Calculated properties

- Ga-Zn-O in the amorphous phase (Ga:Zn at. ratio 2:1), O atom (bonded to 3 Ga; 3.71 Å from the defect) at interstitial H (charge +1; as a hydroxyl; nearest metals Ga at 2.4 Å, Zn at 2.5 Å, Ga at 2.5 Å, Ga at 2.6 Å and Zn at 3.3 Å): LAK on r²SCAN geometries (remark: such values missed their lab check; a learned potential made the glass) C_Q(¹⁷O) 5.35 MHz
- clean 4H-SiC (11-20), surface C atom (bonded to 3 Si, and to C of the adsorbate; level with the adsorbate-free surface's top heavy atom) beside reacted acetic acid (split into C2H3O2 (on C and Si) and H (on C)), surface coverage 0.93 nm⁻²: PBEsol ΔSCF on r²SCAN+rVV10 geometries (remark: other products may be lower) binding energy Eb of the carbon 1s level with respect to the vacuum level of the surface without adsorbates (calibrated to one measured line) 289.26 eV, C 1s chemical shift referenced to the substrate's own C 1s line 1.16 eV
- the gas-phase dissociative electron attachment e⁻ + Hf(SiCl3)(NMe2)3 → Hf(NMe2)3⁻ + SiCl3: ωB97M-V//ωB97X-D3(BJ) (remark: not checked against measurements) thermochemical threshold at 0 K 3.55 eV
- α-Al2O3, substitutional carbon on the oxygen site complexed with a hydrogen interstitial defect, total spin moment of 0 μB in the +1 charge state and 1 μB in the 0 charge state: r2SCAN meta-GGA (remark: a lower electronic state was found; one vibration describes it poorly; such values missed their lab check) SHR in charge state +1, from the geometry of charge state 0 22, effective vibrational quantum ħΩ at charge +1 along the generalized coordinate Q between charge states +1 and 0 61 meV, SHR in charge state 0, from the geometry of charge state +1 70, effective vibrational quantum ħΩ at charge 0 along the generalized coordinate Q between charge states +1 and 0 61 meV
- SiO2 [P41212], tetragonal α-cristobalite, [100] shear on (010) planes, relaxed in all other stresses: r2SCAN meta-GGA (remark: past the first instability in r2SCAN) shear-induced dilatation at 56% shear strain -15.9 %
- ordered Hf0.5Zr0.5O2 [Pc], substitutional aluminum on the hafnium site complexed with a hydrogen interstitial defect, polar orthorhombic phase, Hf and Zr in alternate (001) planes, charge -1, spin 1/2, about C1 symmetry, nucleus: Zr with 7 O at 2.04 to 2.31 Å, 3.55 Å from the atom with the most spin: PBEsol on HSE06 geometries (remark: hardly checked against measurements for such a metal; this charge is never the stable one; the orbital term is left out, and may be large; the isotropic part lacks core polarization) axial hyperfine parameter b of ⁹¹Zr (defined by A∥ = a + 2b) 0.57 MHz
- hexagonal BN, substitutional aluminum on the boron site complexed with substitutional oxygen on the nitrogen site, at the measured lattice, charge -1, atom: B with 2 N at 1.42 to 1.44 Å and 1 O at 1.43 Å, 1.4 Å from the defect: r²SCAN ΔSCF (remark: such values missed their lab check, which had only other elements; less sure, as charge may have moved towards the hole) B 1s core-electron binding energy shift (ΔCEBE) relative to the pristine lattice 0.48 eV, ΔEB(B 1s) due to final-state effects (vs. the pristine host) -0.11 eV
- (0001)-oriented LaF3 surface, ligand transfer F* + BCl3 → Cl* + BFCl2, which hands Cl to a top La atom (originally bonded to 9 F; already with 1 Cl in place of as many F), surface unit cell of 1.33 nm²: ωB97M-V//r²SCAN+rVV10 (remark: r2SCAN+rVV10 missed its lab check on barriers; a lower path may exist; other bonds change too) activation energy from the adsorbed state 0.57 eV, ETS − E_separated reactants -0.77 eV, barrier for the reverse step, starting from the adsorbed products 0.43 eV
- HCO(ads) on CO-precovered Ir(111) with a CO areal density of 7.8 × 10^14 cm⁻², 1.03 nm² surface supercell: rev-vdW-DF2 (remark: this method missed its lab check on clean surfaces; the layer rearranges into a higher form than its reference, and a lower one may exist) E_f [CH4(g)/H2O(g)/H2(g) reference] 1.47 eV, coverage-induced change in adsorption energy from the clean surface (positive if weaker) 0.33 eV
- rutile MgF2 [P42/mnm], Be on Mg's site: HSE06 hybrid DFT maximum stable charge state, q_max 1 e, lowest stable charge state 0.00 e
- H transfer to the surface (SiH3Cl* → SiH2Cl* + H*) on the Si-terminated TaSi2(10-12) slab with a preadsorbed Br layer of 7.9 atoms nm⁻², 1.53 nm² surface supercell: optB88-vdW//rev-vdW-DF2 (remark: the same calculation in rev-vdW-DF2 missed its lab check on clean surfaces' barriers; the layer has a lower arrangement that the search missed; the surface itself rearranges; may include a further rebuilding of the surface; it binds differently on the clean surface) change in transition-state energy from the clean surface, with both energies relative to the gas 1.68 eV
- CH3 on Me-amd-precovered Rh(111) (2.5 Me-amd/nm²), 1.57 nm² cell, Me-amd: N,N'-dimethylacetamidinate: optB88-vdW//rev-vdW-DF2 (remark: the same calculation in rev-vdW-DF2 missed its lab check on clean surfaces; the clean surface's cell may differ in width) coverage-induced change in adsorption energy from the clean surface (positive if weaker) 0.03 eV
- In-Ga-O in the amorphous phase (In:Ga at. ratio 1:5), In atom (bonded to 5 O at 2.01 to 2.23 Å), no defects, quench #5: r2SCAN meta-GGA (remark: such values missed their lab check, which had only other elements; a learned potential made the glass) ¹¹⁵In nuclear quadrupole coupling constant (C_Q) -271 MHz, η (EFG) 0.69
- crystalline Ge(001) with a nitrided GeO2 overlayer, O atom (bonded to 1 P at 1.60 Å and 1 Ge at 1.75 Å with an angle of 141°; bonded to the added P; 3.5 Å into the amorphous GeO2 from the interface) at a Ge dangling bond (backed by three O) with P in place of the Ge (charge 0; 5.1 Å into the amorphous GeO2 from the interface) in a stack: r²SCAN ΔSCF on HSE06 geometries (remark: atoms' shifts narrowly missed their lab check; one small model of the interface) O 1s binding energy shift with respect to the same atom without the defect 0.43 eV
- the aqueous oxidation of the Si-H bond of Si(GeH3)3-H (a cluster model of SiGe) by H2O2 with NH3, 3 further explicit waters, etchant at 1 mol/L, its parts already together, multistep oxidation: r²SCAN-D4/SMD//B3LYP-D4 (remark: this method missed its lab check) Gibbs energy of activation at 25 °C taken as the largest increase from the reactants or any preceding minimum 68.1 kJ/mol, lg(k/s⁻¹) per bond from Eyring theory at 25 °C and c(preassociated etchant) = 1 mol/L 0.9
- N2H4* → NH2NH* + H* step on an Ru(0001) slab with 1.9 chd per nm² already adsorbed, 1.59 nm² cell, chd: 1,3-cyclohexadiene: r²SCAN+rVV10//rev-vdW-DF2 (remark: the same calculation in rev-vdW-DF2 missed its lab check on clean surfaces' barriers; the clean surface's cell may differ in width) change in transition-state energy from the clean surface, with both energies relative to the gas 0.55 eV
- Ti-alloyed polar Pca2₁ Hf0.5Zr0.5O2 with Ti on 12.5% of cation sites, Hf14Zr14Ti4O64 SQS (one configuration), (111) film strained biaxially by +2%, collective polarization reversal with role reversal of polar and spacer layers: DFT (PBEsol) (remark: the same calculation in r2SCAN+rVV10 missed its lab check; real films switch at far lower fields) theoretical intrinsic coercivity from the steepest slope of the polarization-reversal path, forward 9.3 MV/cm, backward intrinsic coercive field (maximum-slope estimate from the switching path) 8.9 MV/cm
- the reaction Pt(CH3)2(CO)2* + O* → Pt(CH3)2(CO)* + CO2* on Pt(111): harmonic transition-state theory on rev-vdW-DF2 (remark: this method missed its lab check on barriers) common logarithm of the rate constant of the forward reaction in s⁻¹ per site, at 200 °C and unit coverages 2.1, common logarithm of the rate constant of the forward reaction in s⁻¹ per site, at 300 °C and unit coverages 4.1, common logarithm of the rate constant of the forward reaction in s⁻¹ per site, at 400 °C and unit coverages 5.4, common logarithm of the rate constant of the back reaction in s⁻¹ per site, at 300 °C and unit coverages -1.9
- near-interface oxygen vacancy in a-La2O3/a-HfO2, with the Fermi level at the a-La2O3 VBM and O2 molecules as reference state, 0.4 Å into a-HfO2 from interface 2, bonds to 3 hafnium and 1 lanthanum: HSE06 hybrid DFT (remark: one site in one model; not converged with the cell's size; a lower structure may be missing; not checked against measurements) E_f (q = +2) -0.93 eV
- non-crystalline La2O3, reaction La-O + H2 → La-H + H-O of one molecule with one La-O bond, min. found across such bonds: PBE0-D3(BJ) on r²SCAN+rVV10 geometries (remark: barely checked against measurements; a learned potential made the glass; probably about 0.2 eV too low, to judge by coupled cluster on molecules; the search is unsure in glasses with a metal; not counting bonds whose product is barely a minimum; the attacked bond doesn't fully break) ETS (vs. free gas + empty glass) 0.05 eV
- MoF5/SiH3Cl thermal ALD of MoSi2 on Mo/Si-terminated tetragonal MoSi2(110), doses: 10 Pa for 2 s then 100 Pa for 10 s, with 5 s purges: a mean-field microkinetic model on r²SCAN+rVV10//rev-vdW-DF2 (worse than guessing on published processes) (remark: this model missed its lab check; growth from the precursor alone may be false; some by-products' volatility is assumed; a dose's limit may be the assumed depth at some temperatures) lower limit of the ALD temperature window (scanned from 50 to 400 °C) 175 °C, high-temperature end of the ALD window for a scan from 50 to 400 °C 400 °C
- aqueous-phase Si–N bond scission by F⁻/NH4⁺ in the SiN_x model cluster Si(NHSiH3)2(NH2)-NH2, reactants plus 3 explicit H2O, preformed etchant complex conc. 1 M, associative mechanism: LC-ωPBE-D3(BJ)/SMD//B3LYP-D4 (remark: this method missed its lab check; the change with temperature is unreliable; ωB97M-V's Si-N barriers are far below those from measured etch rates) lg(k/s⁻¹) per bond from Eyring theory at 80 °C and c(preassociated etchant) = 1 mol/L 4.7
- bare (110) surface of InAs, etch step HF(g) → F (on 1 In) + H (on 1 As) (HF splitting its H-F bond, starting over In and As), 1.57 nm² supercell: transition-state theory on HSE06-D3(BJ)//r²SCAN+rVV10 (remark: not checked against measurements) log10 of the reaction rate per free site in s⁻¹ from the gas phase at 1 Torr and 25 °C 3.5, log10 of the reaction rate per free site in s⁻¹ from the gas phase at 1 Torr and 250 °C 3.2, log10 of the reaction rate per free site in s⁻¹ from the gas phase at 1 Torr and 600 °C 3.2, decadic logarithm of the barrier-crossing rate constant in s⁻¹ from the adsorbed state at 25 °C 4.9, decadic logarithm of the barrier-crossing rate constant in s⁻¹ from the adsorbed state at 250 °C 8.1, decadic logarithm of the barrier-crossing rate constant in s⁻¹ from the adsorbed state at 600 °C 9.9
- otherwise H-terminated Si(110), band of the wag of BH2 bonded to two Ge (one mode per cell) at the reacting site after the step B2H6(g) → BH3* + BH3(g) (at two bonded surface atoms (bare Ge and bare Ge)), 1.3 nm² supercell: DFT (PBEsol) (remark: not checked against measurements; the product may have lower forms) IR intensity per cell from the dynamic dipole normal to the surface 0.2 km/mol